First-principles data

With CHGNet 0.3.0 (machine-learned potential), we obtain for Ni3Ru (Pmmn) (+2.25% shear strain between [001] and [100]) a strain-induced change in total energy of 0.837 meV per atom and a shear stress σs of 1.104 GPa.
With MACE-MPA-0 (machine-learned potential), we obtain for PdPtSbBi (P3m1) (+1.8% shear strain between [11-20] and [0001]) a strain-induced change in total energy of 0.566 meV per atom and a shear stress σs of 0.451 GPa.
Calculations on Ga3AsSb2 (Imm2) (+2.4% biaxial strain in the (001) plane) with MACE-MPA-0 (machine-learned potential) yield a strain-induced change in total energy of 6.387 meV per atom and a mean in-plane stress (negative in compression) of 1.503 GPa.
With r2SCAN, we obtain for CdPbSeTe (R3m) (-0.8% uniaxial strain along [0001]) a strain-induced change in total energy of 0.269 meV per atom and a σ_uniaxial (tensile > 0) of -0.373 GPa.
With CHGNet 0.3.0 (machine-learned potential), we obtain for Bi2RuFeO6 (R3) (-0.8% uniaxial strain along [0001]) a strain-induced change in total energy of 0.161 meV per atom and a σ_uniaxial (tensile > 0) of -0.502 GPa.
Calculations on B2NP (Cm) (+2.4% uniaxial strain along [001], other dimensions held) with r2SCAN+rVV10 yield a strain-induced change in total energy of 9.679 meV per atom and a σ_uniaxial (tensile > 0) of 13.37 GPa.
With SevenNet-l3i5 (machine-learned potential), we obtain for a sheet of MoTiTe4 (-2% uniaxial strain along a shortest lattice vector) (remark: doubtful: it relaxed to a cell whose proportions differ from the given one's by over 8%) a strain-induced change in total energy of 1.036 meV per atom and a uniaxial stress as force per unit width (positive for tension) of -0.433 N/m.
With PBEsol, we obtain for AlIn2As2Sb (Imm2) (-3% uniaxial strain along [001], other dimensions held) a strain-induced change in total energy of 6.222 meV per atom and a σ_uniaxial (tensile > 0) of -2.374 GPa.
Calculations on InGaN2 (P3m1) (+2% biaxial strain in the (0001) plane, other dimensions held) with SevenNet-l3i5 (machine-learned potential) yield a strain-induced change in total energy of 11.04 meV per atom and a mean in-plane stress (negative in compression) of 6.098 GPa.
Calculations on Bi2Ca4O (I4/mmm) (+3% uniaxial strain along [001]) with LAK yield a strain-induced change in total energy of 5.282 meV per atom and a σ_uniaxial (tensile > 0) of 1.832 GPa.
With PET-OMat-S (machine-learned potential), we obtain for Cd4S3Se (Amm2) (+1.5% uniaxial strain along [010]) a strain-induced change in total energy of 0.906 meV per atom and a σ_uniaxial (tensile > 0) of 0.707 GPa.
Calculations on A15 IrMo3 (-0.75% biaxial strain in the (110) plane) with PET-OMat-S (machine-learned potential) yield a strain-induced change in total energy of 1.823 meV per atom and a mean in-plane stress (negative in compression) of -2.548 GPa.
With SevenNet-0 (machine-learned potential), we obtain for PdRuMn6N2 (P4/mmm) (+0.75% biaxial strain in the (001) plane) a strain-induced change in total energy of 0.436 meV per atom and a mean in-plane stress (negative in compression) of 0.749 GPa.
With PBEsol, we obtain for ordered W0.5Mo0.5O3 (P4mm) (+1.6% uniaxial strain along [100]) a strain-induced change in total energy of 2.351 meV per atom and a σ_uniaxial (tensile > 0) of 3.395 GPa.
Calculations on a sheet of Sb2OS2 (+2.4% uniaxial strain in its plane, at right angles to a shortest lattice vector) with PBEsol yield a strain-induced change in total energy of 1.732 meV per atom and a uniaxial stress as force per unit width (positive for tension) of 0.576 N/m.
With MACE-MPA-0 (machine-learned potential), we obtain for Ga3NAs2 (P3m1) (+1% uniaxial strain along [0001]) a strain-induced change in total energy of 0.713 meV per atom and a σ_uniaxial (tensile > 0) of 1.161 GPa.